Simulation summary

r²SCAN with HSE06 band edges predicts that F on the Se site (F_Se) in orthorhombic Mg2ZnSeS2 (Cmc21) (in the growth environment that most promotes this defect) has a formation energy with Fermi level in mid gap of 1.06 eV.